At the PET-MAD-S 1.6 (machine-learned potential) level, Tl2ZnZrS4 [C2/m] (under biaxial strain of +3% in the (001) plane, other dimensions fixed) shows a total energy per atom referenced to zero strain of 10.29 meV atom⁻¹ and a mean in-plane stress σ∥ (positive = tensile) of 2.154 GPa.

At the PBEsol level, BaCaTi2O6 [P4/mmm] (-1.5% biaxial strain in the (001) plane) shows a lattice strain Δd/d0 of the (001) planes of 0.980 %.